First-principles data

Compound  Symmetry  Case  Method  Remark  Result
ordered Mg$_{0.5}$Cd$_{0.5}$CN$_{2}$  R-3m, #166  -  WC  -  volume per atom 12 Å^3/atom
Al1 Au6 Cu1  P4/mmm, #123  -  MACE-MPA-0 (machine-learned potential)  -  elastic stiffness constant C$_{44}$ 25.85 GPa; highest zone-center phonon frequency of the computed cell 164.3 cm⁻¹; polycrystalline Poisson's ratio ν (Hill average) 0.424; polycrystalline longitudinal sound velocity 3.157 km/s; transverse elastic wave velocity in the polycrystal 1.147 km/s; Debye characteristic temperature from elastic data 150.9 K
Ta3Nb2Pt  Cmmm  -  r2SCAN meta-GGA  -  E$_{form}$ -0.3 eV atom⁻¹
Co1 Pd3  Pmmn, #59  constrained to the CoNi$_{3}$ lattice  PBEsol+DMFT  -  calculated energy band gap 0.0 eV
Li8 Pd1  I4/mmm, #139  -  MACE-MPA-0 (machine-learned potential)  -  lowest optical phonon frequency at Γ (imaginary shown as negative) 129.4 cm⁻¹
TiSi3NbC5  P3m1  +0.5% uniaxial strain along [0001]  DFT (PBEsol)  -  volume per atom 12 Å^3/atom
C$_{4}$H$_{10}$Br$_{2}$CuN$_{10}$  P-1, #2  under 2 GPa  rVV10  -  lowest optical phonon frequency at Γ (imaginary shown as negative) 62.54 cm⁻¹
Ge4 Lu3 Sc1  Cm, #8  -1% biaxial strain parallel to (010)  DFT (PBEsol)  doubtful: the average over energy may be far from the value at the Fermi level itself, and can even change the other way  near-Fermi-level density of states (DOS, window half-width ≈ 0.2 eV) 0.453 states/eV per atom
C1 S2  P4$_{2}$/mnm, #136  +2.25% biaxial strain parallel to (001)  vdW-DF  doubtful  average electron effective mass 1.72 m₀
Hf3Cu  P4/mmm  -  MS-B86bl  -  near-Fermi-level density of states (DOS, window half-width ≈ 0.2 eV) 0.833 states/eV per atom; mean magnitude of the group velocity on the Fermi surface 2.890 10⁵ m/s
KMg4PAs2  P4/mmm  at 4 GPa  QSGW  -  calculated energy band gap 1.7 eV
Al1 As1 In5 N5  P-6m2, #187  -  PET-OMat-S (machine-learned potential)  doubtful: it includes the strain energy of another functional's geometry  E$_{form}$ 0.5 eV atom⁻¹